Calculated properties

formula  space group  case  functional  remark  result
InGaZnO4 (amorphous, quench rate = 3 K/ps)  -  O atom (bonded to 1 In, 2 Ga and 1 Zn; 3.82 Å from the defect) at interstitial H (charge +1; as a hydroxyl; nearest metals Zn at 2.4 Å, Zn at 2.5 Å, In at 2.6 Å, In at 2.8 Å and Ga at 3.3 Å)  r2SCAN  not checked against measurements; a learned potential made the glass; without the cell's charged background, about 0.2 eV higher per unit of positive charge; with the core hole its sign may differ  O 1s binding energy shift in the initial-state approximation, relative to the O mean in the pristine film 0.02 eV; ΔEB(O 1s, initial state) with respect to the same site in the defect-free cell 0.09 eV
surface reaction Ti(C2H5)Cl3_ads → TiCl3_ads + C2H5_ads on Al3Ti(110), Al termination  -  -  harmonic transition-state theory on r2SCAN+rVV10//rev-vdW-DF2  the same calculation in rev-vdW-DF2 missed its lab check on barriers; may include the slab's own magnetism  log10 of the site-normalized backward rate constant in s⁻¹ at unit coverages, 300 °C 10.1
W(110) (clean surface)  -  reaction HfCl4 → HfCl3* + Cl* at a full inhibitor layer of methanethiol (bound by MeSH → CH3S* + ½ H2; 8.1 per nm²), less one molecule per cell,, 1.48 nm² cell, gas at 10 Pa  transition-state theory on rev-vdW-DF2//r2SCAN+rVV10  not checked against measurements; a higher saddle may lie on the way; a lower path may exist; a product has no bond to the surface, and might desorb; an unconfirmed saddle; other bonds change too; the inhibitors move aside, over an unknown barrier; the product can fall back, so it assumes a further step that takes 1 s; the reference layer relaxed to a lower form; with estimated vibrations  log10 of the net rate per site in s⁻¹ at 150 °C, ignoring competing reactions -8.1; log10 of the net rate per site in s⁻¹ at 250 °C, ignoring competing reactions -9.2; log10 of the net rate per site in s⁻¹ at 350 °C, ignoring competing reactions -10.0
alpha-quartz SiO2  -  Fe replacing Si, charge -1, spin 5/2, about C2 symmetry, nucleus: Fe with 4 O at 1.83 to 1.84 Å, part of the defect and with the most spin  PBEsol on HSE06 geometries  transition-metal guests' couplings missed their lab check; the orbital term is left out, and may be large  ⁵⁷Fe Fermi contact coupling -15.6 MHz; b(⁵⁷Fe) in A∥ = a + 2b -0.10 MHz
polar orthorhombic (Pca21) HfO2 with Al on 3.12% of the cation sites and V on 3.12% of the cation sites  -  stress-free, one quasi-random Hf30AlVO64 cell  r2SCAN  not checked against measurements  VRH bulk modulus 190 GPa; G_VRH 101 GPa
gaseous HfBr2  -  name: hafnium dibromide  ωB97X-D3(BJ)  -  vibrational zero-point energy 0.034 eV
β-Ga2O3  C2/m  Fe replacing Ga, charge 0, spin 5/2, on the Ga site with 6 O at a mean 2.00 Å, about Cs symmetry, nucleus: Ga with 4 O at 1.83 to 1.86 Å, 3.34 Å from the atom with the most spin, mean of 2 alike  HSE06  the isotropic part lacks core polarization  Fermi contact term for ⁶⁹Ga 3.96 MHz; dipolar hyperfine coupling T(⁶⁹Ga) (A∥ = A_iso + 2T) 0.72 MHz
gas-phase reaction Se(OMe)2 + H2O → Se(OH)(OMe) + MeOH  -  -  r2SCAN-D4//PBE0-D3(BJ)  not checked against measurements; the barrier from the reactants' complex may be much higher  single-step enthalpy of the transition state relative to separated reactants at 298 K 92.9 kJ/mol